DFT results

compound & system & method & remark & result \\
\hline
cubic ZnS(110)/Tb$_{2}$O$_{2}$Te(101) stack & - & r2SCAN+rVV10 with HSE06 band edges & 4f levels left out & valence offset (film less substrate) -1.40 eV; conduction offset (film less substrate) 0.24 eV \\
largely disordered AlMg on top of amorphous HfO$_{2}$, with 2 interfacial O atoms per nm² & - & r2SCAN & a learned potential made the glass & work function of the parted electrode 3.657 eV; unrelaxed work of separation 2.893 J/m² \\
amorphous Mg$_{0.9}$Ga$_{0.1}$O$_{1.05}$–4H-SiC interface & - & dielectric-dependent PBE0 & a learned potential made the glass & computed insulator gap 5.498 eV \\
Ge-doped TiSi(001)/Si(111) interface (Ge on Si site) & 1.95 × 10¹⁴ atoms per square centimeter & r2SCAN & the contact is strongly strained; an idealized interface; this method failed its lab check & segregation energy (from the interior of Si) -0.09 eV; segregation energy (from the interior of TiSi) -0.31 eV; partition energy (inside TiSi less inside Si) 0.21 eV \\